ReSSe3W in P3m1, no. 156 was studied in r²SCAN+rVV10, where its average DOS within approximately ±0.2 eV of the Fermi level equals 0.395 states/eV per atom, its spin polarization around the Fermi energy equals 70.49 % and its highest spin moment of any atom equals 0.842 μB.
Bi2FeO6Sc in R3, no. 146 (+6.75% shear deformation between [11-20] and [0001]) was studied in revPBE (remark: not the ground state), where its highest spin moment of any atom equals 3.953 μB.
BaCaO6TiZr in F-43m, no. 216 (at the lattice parameters of SrCaTiZrO6) was studied in DFT-PBE, where its computed minimum direct energy gap equals 2.448 eV.
A sheet of Bi4Te3Se3 was studied in r²SCAN+D3(BJ), where its CBM depth below vacuum equals 4.72 eV.